{"formula": "rhombohedral CrHfNO", "sg": "R3m, #160", "xc": "DFT (PBEsol)", "E_form [eV/atom]": -1.64}